Computed values

formula	space group	system	theory	remark	result
La2AsBi	P4/mmm	-	GGA-PBEsol	-	energy per atom referenced to the R-3m atomic arrangement 55.30 meV atom⁻¹
NiAuF6	P-3	-	r²SCAN	-	electronic DOS in a window of about ±0.4 eV centered on the Fermi energy 0.228 states/eV per atom; spin polarisation near the Fermi level -56.77 %; largest on-site spin moment 1.640 μ_B
Ga5NiLu	P4/mmm	+1.5% biaxial strain in the (001) plane	PBEsol+DMFT	-	long-time d-shell moment in the paramagnet (maximum over sites) 0.030 μ_B; largest instantaneous d-shell moment m_inst 0.989 μ_B; effective mass enhancement 1.051
CrCs4GeBr12	R-3m	-	CHGNet 0.3.0 (machine-learned potential)	-	average volume per atom 36.3 Å³ per atom
Ni4Fe3W	I4/mmm	-	GGA-PBEsol	-	net magnetic moment μ 0.88 μB per atom
ordered HgSe0.5S0.5	P-4m2	-	r²SCAN	-	average volume per atom 27.9 Å³ per atom
Hf6PbAs2	P3	-	revTPSS	doubtful: it includes the strain energy of another functional's geometry	E_f -0.54 eV/atom
VTaGe	I4/mmm	on the lattice of HfTaGe	r²SCAN	-	average distance from each atom to its closest neighbor 2.743 Å; ⟨d⟩ from the V site to its 5 NNs 2.760 Å
NbHfCGe	P-3m1	-	r²SCAN	-	ρ_calc 9.825 g/cm³; average distance from each atom to its closest neighbor 2.367 Å; cell parameter a 3.268 Å; c lattice constant 13.01 Å; ⟨d⟩ from the Ge site to its 12 NNs 3.026 Å
MoWY2Si2C	Cm	+2% uniaxial strain along [001]	HSE	-	calculated band gap 0.00 eV
AlAuIn5N7	R3m	-	PET-OMAD-S (machine-learned potential)	-	lowest zone-center optical phonon frequency (negative if imaginary) -261.4 cm^-1
BiCu2SbS2H4	Amm2	-	r²SCAN	-	E_f 0.27 eV/atom
Ag6BiPS6	R3	-	rSCAN	-	electron band mass 0.43 mₑ
KAlO2	Pbca	-1.6% biaxial strain in the (001) plane	LDA	-	elastic strain energy 2.283 meV atom⁻¹; mean in-plane stress σ∥ (positive = tensile) -1.758 GPa
NiCu4Pt2Rh	I4/mmm	-1% biaxial strain in the (001) plane	HISS+SOC	-	average volume per atom 12.8 Å³ per atom
RhC6N6H3	P-31m	+1.2% biaxial strain in the (0001) plane	GGA-PBEsol	-	average volume per atom 13.9 Å³ per atom
Fe4CoSn2	R-3m	at 3 GPa	GGA-PBEsol	-	electronic DOS in a window of about ±0.2 eV centered on the Fermi energy 0.653 states/eV per atom; spin polarisation near the Fermi level -9.29 %; largest on-site spin moment 2.402 μ_B
ordered PbS0.25Se0.5Te0.25	F222	-	GFN1-xTB (tight binding)	-	average volume per atom 26.5 Å³ per atom
MnAu2In	Pmmm	-	HISS	-	net magnetic moment μ 0.00 μB per atom
Zn2AgMgS4	Ama2	-	r2SCAN+SOC	-	average volume per atom 21.1 Å³ per atom
ordered PbS0.2Te0.8	R-3m	-	HSE	-	calculated band gap 1.06 eV
Sr5N2Se2	C2/m	at 4 GPa	GGA-PBEsol	-	electron band mass 0.25 mₑ
In2MgSe2Te2	C2	-	r²SCAN	-	average volume per atom 32.6 Å³ per atom
ZrNbSe2Te2	P-3m1	on the lattice of ZrTiSe2Te2	LDA	-	electronic DOS in a window of about ±0.2 eV centered on the Fermi energy 0.672 states/eV per atom
V2SnBaO8	P-3m1	-	r²SCAN	-	C33 89.34 GPa; C44 26.57 GPa; Hill-averaged Poisson ratio 0.312; isotropic aggregate VP 5.169 km s⁻¹; shear sound speed (polycrystalline) 2.702 km s⁻¹; Debye temperature ΘD from the average sound velocity 354.2 K
CrLiTe2	R-3m	-	PBEsol+DMFT	-	long-time d-shell moment in the paramagnet (maximum over sites) 3.419 μ_B; largest instantaneous d-shell moment m_inst 3.611 μ_B
Ag3SiTe4	Pmn21	-	HSE	-	calculated band gap 0.00 eV
CdLi2SiSe3Te	Cm	-	HSE	-	ρ_calc 4.239 g/cm³; average distance from each atom to its closest neighbor 2.420 Å; cell parameter a 8.378 Å; b-axis lattice constant 8.220 Å; c lattice constant 7.165 Å; angle between the a and c axes of the conventional cell 124.5 deg
ordered W0.625Mo0.375	P4/mmm	-	HSE	-	calculated band gap 0.00 eV
TiBa3O5	P-43m	-	HSE	-	bulk modulus 74 GPa
MnRaTeO6	P312	at 4 GPa	SCAN	-	calculated band gap 2.14 eV
B20 AlPt	P213	+0.5% uniaxial strain along [110]	r2SCAN+SOC	-	average volume per atom 14.5 Å³ per atom